Simulation summary

optB86b-vdW predicts that InPd<sub>5</sub>AgSb (space group I4mm) (remark: doubtful: it includes the strain energy of another functional's geometry) has a formation energy of -0.28 eV/atom.
r2SCAN meta-GGA gives Ag<sub>3</sub>Ca<sub>3</sub>PSb<sub>2</sub> (space group P-62m) a formation energy of -0.79 eV/atom.
r2SCAN meta-GGA predicts that Zr5Ag (space group P4/mmm) has a formation energy of -0.02 eV/atom.
r2SCAN+SOC gives W<sub>2</sub>TaHfSi<sub>2</sub> (space group Fmm2) (remark: doubtful: it includes the strain energy of another functional's geometry) a formation energy of -0.38 eV/atom.
BEEF-vdW gives TiSc<sub>4</sub>O<sub>4</sub>Se<sub>4</sub> (space group C2/m) (remark: doubtful: it includes the strain energy of another functional's geometry) a formation energy of -2.48 eV/atom.
r2SCAN meta-GGA predicts that AgCa<sub>2</sub>N (space group Cmcm) has a formation energy of -0.72 eV/atom.
DFT (PBEsol) predicts that MgBa<sub>2</sub>P<sub>2</sub> (space group Cmc2<sub>1</sub>) has a formation energy of -1.03 eV/atom.
AM05 gives V<sub>2</sub>Te<sub>3</sub> (space group R-3) (remark: not the ground state; doubtful: it includes the strain energy of another functional's geometry) a formation energy of -0.27 eV/atom.
DFT (PBEsol) predicts that Al<sub>2</sub>AuCa (space group Cmcm) has a formation energy of -0.60 eV/atom.
MACE-MPA-0 (machine-learned potential) predicts that high tridymite (SiO<sub>2</sub>) has a formation energy of -2.97 eV/atom. Experimentally, SiO2 (alpha, P3121) has a formation enthalpy of -910.94 kJ/mol (298 K).
r2SCAN+rVV10 gives NaAgTeI6 (space group R3) a formation energy of -0.73 eV/atom.
BEEF-vdW gives Cu<sub>4</sub>HfY (space group P4/mmm) a formation energy of -0.15 eV/atom.
DFT (PBEsol) gives Al<sub>4</sub>Ga<sub>4</sub>N<sub>7</sub>As (space group Cm) a formation energy of -0.73 eV/atom.
r2SCAN+SOC gives InAu<sub>4</sub>Pd (space group C2/m) (remark: doubtful: it includes the strain energy of another functional's geometry) a formation energy of -0.19 eV/atom.
HSE06 hybrid DFT gives NbTa<sub>2</sub>HfC<sub>4</sub> (space group R3m) (remark: doubtful: it includes the strain energy of another functional's geometry) a formation energy of -0.83 eV/atom.
DFT (PBEsol) gives ScBiO4 (space group P2/c) a formation energy of -2.02 eV/atom.
HSE06 hybrid DFT predicts that SrBaNaO<sub>6</sub>At (space group F-43m) has a formation energy of -1.71 eV/atom.
HSE06 hybrid DFT predicts that K<sub>4</sub>RbCsO<sub>2</sub>Cl<sub>2</sub> (space group P4/m) has a formation energy of -1.39 eV/atom.
r2SCAN meta-GGA gives NiPdSrSb<sub>2</sub> (space group P4/nmm) a formation energy of -0.69 eV/atom.
MS1 gives K<sub>2</sub>RbP (space group Fm-3m) (remark: doubtful: it includes the strain energy of another functional's geometry) a formation energy of -0.20 eV/atom.
DFT (PBEsol) gives Zn<sub>2</sub>Ca<sub>3</sub>Si<sub>4</sub> (space group C2/m) a formation energy of -0.48 eV/atom.
HSE06 hybrid DFT gives Nb<sub>5</sub>C<sub>2</sub> (space group C2/c) (remark: doubtful: it includes the strain energy of another functional's geometry) a formation energy of -0.49 eV/atom.
SevenNet-0 (machine-learned potential) predicts that Mg4Y5Zn (space group P4/mmm) has a formation energy of -0.16 eV/atom.
rMS-RPBEl predicts that an ultrathin sheet of Ta<sub>3</sub>Te<sub>2</sub> (space group I4/mmm) (1L) (remark: doubtful: it includes the strain energy of another functional's geometry) has a formation energy of -0.26 eV/atom.